Simulation summary

r2SCAN meta-GGA predicts that an O atom (bonded to 2 In and 1 Ga; 3.59 Å from the defect) at an O vacancy with one H 2.3 Å away (charge -1; as H on metal; the missing O was bonded to 3 In; the metals nearest to the vacant site are In at 1.3 Å, In at 2.0 Å, In at 2.5 Å, In at 3.7 Å and In at 3.8 Å) in a-In-Ga-O (cation ratio In:Ga = 3:1) (remark: not checked against measurements; a learned potential made the glass; the structure isn't a minimum in HSE06; it may ionize in a larger cell; metals trap two of the electrons, and in HSE06 such forms are almost never as stable as charge +1; without the cell's charged background, about 0.2 eV higher per unit of positive charge; with the core hole its sign may differ) has an initial-state O 1s binding-energy shift (relative to its element's mean in the defect-free film) of -0.04 eV and an initial-state O 1s binding-energy shift (relative to the same atom without the defect) of -0.20 eV.

rev-vdW-DF2 on r2SCAN+rVV10 geometries predicts that one H2 molecule in amorphous In$_2$O$_3$ network (at one cell's bottleneck, in a ring of 3 In and 3 O atoms, centred 1.84 Å from the nearest atom of the undisturbed glass, closest contact H to O 1.87 Å) (remark: not checked against measurements; a learned potential made the glass; for the intact gas, which may also react with the glass; a lower path may be missing) has a barrier to permeation (highest point of the easiest path through the glass, relative to the free gas) of 2.11 eV and a barrier to diffusion (highest point of the easiest path through the glass, relative to the lowest site) of 1.64 eV.